Calculated properties

NaMoO3 (Pm-3m)
functional: PBEsol
ratio of the intersite electron-transfer energy cost to the hopping-induced orbital broadening: 0.53